Computed values

- Si2Ti in Fddd, No. 70, Re atom occupying a Ti lattice site (Re_Ti), a shortest, b intermediate, c longest: RPBE (remark: not checked against measurements) ΔE_f relative to the most stable Re site (Ti-rich limit set by E_f = 0 for a native defect) 0.00 eV, ΔE_f relative to the most stable Re site (Si-rich limit set by E_f = 0 for a native defect) 0.00 eV, formation energy relative to the most stable Re site, at the midpoint of the chemical potential range 0.00 eV
- aqueous half-reaction [Ru(C2H3O2)(H2O)5]²⁺ + e⁻ ⇌ [Ru(C2H3O2)(H2O)5]⁺, ligand, in any protonation state: acetate: r2SCAN-D4/SMD//B3LYP-D4 with 12 explicit outer waters (remark: the method's mean absolute error on like measurements is 0.30 V; a structure keeps a stray imaginary mode) standard potential E° vs. SHE -0.32 V
- bare W(110), reaction Hf(NMe2)4 → C8H23HfN4* + H* (by C-H scission; Hf(NMe2)4 = tetrakis(dimethylamido)hafnium) at a full inhibitor layer of butylphosphonic acid (bound by BuPO3H2 → PC4H10O3* + ½ H2; 5.4 per nm²), less one molecule per cell,, 1.48 nm² cell, gas at 10 Pa: transition-state theory on optB88-vdW//r2SCAN+rVV10 (remark: not checked against measurements; from a constrained structure, not a true saddle; the final products' energy is unknown; the reference layer relaxed to a lower form; with estimated vibrations) log10 of the net rate per site in s⁻¹ at 150 °C, ignoring competing reactions -48.2, log10 of the net rate per site in s⁻¹ at 250 °C, ignoring competing reactions -40.3, log10 of the net rate per site in s⁻¹ at 350 °C, ignoring competing reactions -34.9
- low quartz (O2Si), C–Hf complex (C_Si–Hf_Si), charge 0, C1 symmetry, local vibrational mode: the 3rd highest of 5, in a phonon gap: r2SCAN (remark: its lab check passed, but had no case like this; the structure may be metastable in r2SCAN) harmonic frequency ω 964 cm^-1, vibrational frequency in the harmonic approximation with the defect's C labelled as ¹³C rather than ¹²C 950 cm^-1
- wurtzite-type GaN with yttrium substituted on 16.7% of the cation sites, (0001) epitaxial film, -1% biaxial strain, alloy modeled by one Ga40Y8N48 SQS: PBEsol (remark: the same calculation in r2SCAN+rVV10 missed its lab check) in-plane optical dielectric constant (perpendicular to c) 6.21, high-frequency dielectric constant parallel to the c axis 6.39
- single C-for-Ti substitution 1.3 Å under the terminating Al plane of Al3Ti(110), C does not stay on-site when relaxed: RPBE on rescaled rev-vdW-DF2 geometries (remark: the same calculation in rev-vdW-DF2 missed its lab check on pure metals; metastable, as a structure with a displaced host atom lies lower) C-on-Ti formation energy E_form (chemical potentials: gas-phase CH4 − 2 H2 for C, elemental solid for Ti) 4.63 eV, E_seg (vs. equivalent site 4.0 Å deep, negative when this site is preferred) 0.08 eV
- amorphous oxide with a metal composition of In:Ga:Zn = 2:1:1, O atom (bonded to 2 In and 1 Zn; 3.52 Å from the defect) at interstitial H (charge +1; as a hydroxyl; nearest metals Zn at 2.3 Å, Ga at 2.4 Å, Zn at 2.9 Å, Zn at 3.0 Å and In at 3.0 Å): LAK on r2SCAN geometries (remark: such values missed their lab check; a learned potential made the glass; the structure isn't a minimum in HSE06) ¹⁷O quadrupole coupling constant (C_Q) 3.50 MHz
- bare Cu(111), reaction [CHO2]* + HfCp(NMe2)3 → NMe2* + [CHO2]Hf(C5H5)(NMe2)2* (HfCp(NMe2)3 = (cyclopentadienyl)tris(dimethylamido)hafnium) at a full inhibitor layer of HCOOH (bound by HCOOH → CHO2* + ½ H2; 6.7 per nm²), 1.48 nm² cell: optB88-vdW//r2SCAN+rVV10 (remark: not checked against measurements; a lower path may exist; a surface atom is drawn up, over an unknown barrier; an unconfirmed saddle) transition-state energy referenced to the reactants at infinite separation 0.31 eV, activation barrier from the adsorbed state 1.47 eV
- amorphous hydrogenated silicon carbonitride (a-SiCN:H) containing 21 at.% hydrogen (Si46N32C26H28 model), one N2 molecule, deepest energy well in a single cell, centered 2.18 Å from the closest atom of the undisturbed matrix, with a closest contact of 2.21 Å between N and H: r2SCAN on r2SCAN+rVV10 geometries (remark: not checked against measurements; the glass is a bond-switching model; for the intact gas, which may also react with the glass) ΔE_sol (free gas → dissolved state, negative if exothermic) 0.48 eV
- one Ru atom filling a monovacancy 3.8 Å beneath the Ir(100) surface: rev-vdW-DF2 (remark: the real surface reconstructs, unlike this one) Ru height above the topmost atoms of the clean surface -3.78 Å, shift of Ru from its lattice site 0.01 Å, d_min(Ru–Ir) 2.71 Å, atoms-in-molecules (AIM) charge of ruthenium 0.30 e, maximum host-atom displacement 0.01 Å
- Mo2Zr Laves phase, orientation-averaged, single crystal, diffuse surface scattering (p = 0): r2SCAN + a Boltzmann size-effect model (remark: not checked against measurements; its bulk resistivity comes from a calculation that missed its lab check) electrical resistivity as a 5 nm thin film at 295 K 24.3 uOhm cm, electrical resistivity as a 10 nm thin film at 295 K 18.7 uOhm cm, electrical resistivity as a 20 nm thin film at 295 K 15.7 uOhm cm, electrical resistivity as a 50 nm thin film at 295 K 13.9 uOhm cm
- aqueous Si–Si bond cleavage in Si(OH)3-SiH3 (a cluster model of silicon) by H2O with the assistance of HF, 3 additional explicit water molecules, 1 M etchant, associative pathway, not the lowest path found: ωB97M-V/C-PCM//B3LYP-D4 (remark: this method missed its lab check; a structure keeps a stray imaginary mode) Gibbs energy of activation at 25 °C taken as the largest increase from the reactants or any preceding minimum 119.1 kJ/mol